Computed values

Compound  Space group  Case  Theory  Remark  Minimum eigenvalue of ΔP_ij = P_ij(saddle) − ⟨P_ij(ground state)⟩, averaged over orientations, P being the elastic dipole tensor (positive for expansion) [eV]  Middle principal value of the elastic dipole difference between the transition state and the orientational average of the ground state, positive for expansion [eV]  Largest eigenvalue of ΔP_ij = P_ij(saddle) − ⟨P_ij(ground state)⟩ averaged over orientations (positive for lattice expansion) [eV]
C54 TiSi₂  -  interstitial He (Heᵢ) diffusion, path: the lowest for long-range travel  PBEsol  a rival form or path lies close; not checked against measurements  -3.7  1.9  4.7
4H-SiC  P63mc  Te migration by the vacancy mechanism, path: the lowest for long-range travel within one plane, on Si's site, paired with a vacancy of Si, charge +1  DD-r2SCAN  a rival form or path lies close; the supercell may bias an open shell's anisotropy; not checked against measurements  7.8  15.3  30.2